First-principles data

[r2SCAN meta-GGA] RhSi (space group Pnma), dissolved Pd, rich limits set by the pure elements or spontaneous vacancies, ignoring other compounds (remark: this method missed its lab check): Rh-rich equilibrium activation enthalpy of diffusion via V_Si, with its most stable site as the zero of energy = 2.39 eV, equilibrium activation energy for diffusion by the Si vacancy mechanism, relative to its most stable site (Si-rich limit) = 7.46 eV
[RPBE on r²SCAN geometries] titanium silicide TiSi (space group Pnma, #62), In impurity, rich limits from the elemental reference phases or the onset of spontaneous vacancy formation, neglecting secondary compound phases (remark: the same calculation in r2SCAN missed its lab check): Ti-rich equilibrium activation enthalpy of diffusion via V_Si, with its most stable site as the zero of energy = 3.85 eV, equilibrium activation energy for diffusion by the Si vacancy mechanism, relative to its most stable site (Si-rich limit) = 5.33 eV